Compound, Symmetry, Method, Result
orthorhombic Ba2AgAs3, "Fmmm, #69", r2SCAN+rVV10, average QTAIM atomic volume of Ba 27.5 Å^3; average QTAIM atomic volume of Ag 24.7 Å^3; average QTAIM atomic volume of As 29.7 Å^3
SrCaLaBiO6, Pc, r2SCAN, average QTAIM atomic volume of Sr 16.9 Å^3; average QTAIM atomic volume of Ca 11.2 Å^3; average QTAIM atomic volume of La 18.9 Å^3; average QTAIM atomic volume of Bi 12.3 Å^3; average QTAIM atomic volume of O 14.9 Å^3
monoclinic SrHf(AsO4)2, "C2/m, #12", r2SCAN, average QTAIM atomic volume of Sr 18.2 Å^3; average QTAIM atomic volume of Hf 9.9 Å^3; average QTAIM atomic volume of As 7.8 Å^3; average QTAIM atomic volume of O 16.5 Å^3
triclinic KAsBrF3, "P-1, #2", r2SCAN, average QTAIM atomic volume of K 20.4 Å^3; average QTAIM atomic volume of As 15.2 Å^3; average QTAIM atomic volume of Br 39.4 Å^3; average QTAIM atomic volume of F 15.5 Å^3
hexagonal SrRuO3, "P63/mmc, #194", r2SCAN, average QTAIM atomic volume of Sr 16.4 Å^3; average QTAIM atomic volume of Ru 10.1 Å^3; average QTAIM atomic volume of O 12.2 Å^3
K2ZrGe2O7, C2/c, r2SCAN, average QTAIM atomic volume of K 18.8 Å^3; average QTAIM atomic volume of Zr 10.1 Å^3; average QTAIM atomic volume of Ge 7.8 Å^3; average QTAIM atomic volume of O 15.8 Å^3
monoclinic FePt, "C2/m, #12", r2SCAN, average QTAIM atomic volume of Fe 10.4 Å^3; average QTAIM atomic volume of Pt 17.6 Å^3
tetragonal Zr5Co2Ge, "I4/mcm, #140", r2SCAN, average QTAIM atomic volume of Zr 16.7 Å^3; average QTAIM atomic volume of Co 19.8 Å^3; average QTAIM atomic volume of Ge 26.5 Å^3
tetragonal Ba2Pd4Bi3As, "P-4m2, #115", r2SCAN+rVV10, average QTAIM atomic volume of Ba 26.4 Å^3; average QTAIM atomic volume of Pd 22.4 Å^3; average QTAIM atomic volume of Bi 27.4 Å^3; average QTAIM atomic volume of As 23.7 Å^3
tetragonal Ba2RhAu3Sn4, "P-4m2, #115", r2SCAN, average QTAIM atomic volume of Ba 26.7 Å^3; average QTAIM atomic volume of Rh 23.9 Å^3; average QTAIM atomic volume of Au 27.8 Å^3; average QTAIM atomic volume of Sn 23.9 Å^3
orthorhombic (NO2)SbF6, "Cmmm, #65", r2SCAN+rVV10, average QTAIM atomic volume of Sb 8.1 Å^3; average QTAIM atomic volume of N 6.1 Å^3; average QTAIM atomic volume of O 12.8 Å^3; average QTAIM atomic volume of F 14.9 Å^3
Ti2VPd, P4/mmm, r2SCAN, average QTAIM atomic volume of Ti 11.7 Å^3; average QTAIM atomic volume of V 16.4 Å^3; average QTAIM atomic volume of Pd 21.6 Å^3
trigonal Rh2Ir2Cu, "P-3m1, #164", r2SCAN, average QTAIM atomic volume of Rh 14.1 Å^3; average QTAIM atomic volume of Ir 14.3 Å^3; average QTAIM atomic volume of Cu 11.4 Å^3
La3Rh2Al9, Immm, r2SCAN, average QTAIM atomic volume of La 22.2 Å^3; average QTAIM atomic volume of Rh 27.5 Å^3; average QTAIM atomic volume of Al 17.6 Å^3
orthorhombic Ba2Mg2B2TeO10, "Cmce, #64", r2SCAN, average QTAIM atomic volume of Ba 22.3 Å^3; average QTAIM atomic volume of Mg 4.8 Å^3; average QTAIM atomic volume of B 1.6 Å^3; average QTAIM atomic volume of Te 8.5 Å^3; average QTAIM atomic volume of O 14.3 Å^3
tetragonal FeAu4, "I4/mmm, #139", r2SCAN, average QTAIM atomic volume of Fe 10.9 Å^3; average QTAIM atomic volume of Au 18.0 Å^3
monoclinic FeF6, "C2/c, #15", r2SCAN+U+rVV10, average QTAIM atomic volume of Fe 6.6 Å^3; average QTAIM atomic volume of F 13.9 Å^3
triclinic Mg4CoO5, "P-1, #2", r2SCAN+U, average QTAIM atomic volume of Mg 4.5 Å^3; average QTAIM atomic volume of Co 8.9 Å^3; average QTAIM atomic volume of O 13.4 Å^3
tetragonal BaHg3Sb, "I4mm, #107", r2SCAN+rVV10, average QTAIM atomic volume of Ba 29.4 Å^3; average QTAIM atomic volume of Hg 27.6 Å^3; average QTAIM atomic volume of Sb 34.9 Å^3
SrCoGa3, P63/mmc, r2SCAN, average QTAIM atomic volume of Sr 18.3 Å^3; average QTAIM atomic volume of Co 14.8 Å^3; average QTAIM atomic volume of Ga 20.8 Å^3
tetragonal TaCu4Au5, "P4/mmm, #123", r2SCAN, average QTAIM atomic volume of Ta 14.3 Å^3; average QTAIM atomic volume of Cu 11.0 Å^3; average QTAIM atomic volume of Au 18.5 Å^3
orthorhombic Ba3CaTe4, "Cmmm, #65", r2SCAN+rVV10, average QTAIM atomic volume of Ba 29.2 Å^3; average QTAIM atomic volume of Ca 16.3 Å^3; average QTAIM atomic volume of Te 54.8 Å^3
C4H11NO6P2, P-1, r2SCAN+rVV10, average QTAIM atomic volume of C 8.8 Å^3; average QTAIM atomic volume of H 4.2 Å^3; average QTAIM atomic volume of P 3.4 Å^3; average QTAIM atomic volume of O 16.9 Å^3; average QTAIM atomic volume of N 10.5 Å^3
MnAu8Ga2, P-1, r2SCAN, average QTAIM atomic volume of Mn 11.7 Å^3; average QTAIM atomic volume of Au 19.7 Å^3; average QTAIM atomic volume of Ga 11.9 Å^3
rock-salt HgPo, -, r2SCAN+rVV10, average QTAIM atomic volume of Hg 26.3 Å^3; average QTAIM atomic volume of Po 33.4 Å^3
monoclinic La4RhGe, "P21/m, #11", r2SCAN, average QTAIM atomic volume of La 28.7 Å^3; average QTAIM atomic volume of Rh 33.0 Å^3; average QTAIM atomic volume of Ge 36.5 Å^3
orthorhombic Rh2ZnIn2, "Immm, #71", r2SCAN, average QTAIM atomic volume of Rh 19.1 Å^3; average QTAIM atomic volume of Zn 13.0 Å^3; average QTAIM atomic volume of In 17.5 Å^3
tetragonal Cu2HgMnS4, "I-42m, #121", r2SCAN, average QTAIM atomic volume of Cu 13.2 Å^3; average QTAIM atomic volume of Hg 23.5 Å^3; average QTAIM atomic volume of Mn 12.5 Å^3; average QTAIM atomic volume of S 24.0 Å^3
Ba2Ir3PdSn4, P-4m2, r2SCAN, average QTAIM atomic volume of Ba 24.8 Å^3; average QTAIM atomic volume of Ir 27.1 Å^3; average QTAIM atomic volume of Pd 21.7 Å^3; average QTAIM atomic volume of Sn 21.0 Å^3
orthorhombic La2NiScSe5, "Cmc21, #36", r2SCAN, average QTAIM atomic volume of La 21.3 Å^3; average QTAIM atomic volume of Ni 13.7 Å^3; average QTAIM atomic volume of Sc 11.0 Å^3; average QTAIM atomic volume of Se 29.2 Å^3
tetragonal K2NaScF6, "I4/m, #87", r2SCAN, average QTAIM atomic volume of K 19.2 Å^3; average QTAIM atomic volume of Na 7.6 Å^3; average QTAIM atomic volume of Sc 8.0 Å^3; average QTAIM atomic volume of F 15.9 Å^3
orthorhombic Fr2Li3GaO4, "Ibam, #72", r2SCAN, average QTAIM atomic volume of Fr 33.2 Å^3; average QTAIM atomic volume of Li 3.1 Å^3; average QTAIM atomic volume of Ga 8.9 Å^3; average QTAIM atomic volume of O 17.8 Å^3